low-density amorphous structure of InGaZnO4 at 5.24 grams per cubic centimetre, O atom (of those within 4 Å) whose 1s level changes most at an O vacancy (charge +2) by HSE06 on r2SCAN geometries (remark: such values missed their lab check; a learned potential made the glass; some sites aren't minima in HSE06; most sites include a lasting rearrangement of the glass) => mean absolute ¹⁷O NQCC (C_Q) for the 3 sites with a first coordination shell of 2 In and 1 Zn 4.34 MHz, mean absolute ¹⁷O NQCC (C_Q) for the 3 sites with a first coordination shell of 2 In and 2 Zn 2.81 MHz, size of the quadrupole coupling C_Q of ¹⁷O (mean over the 5 sites where it's bonded to 1 In, 1 Ga and 1 Zn) 6.10 MHz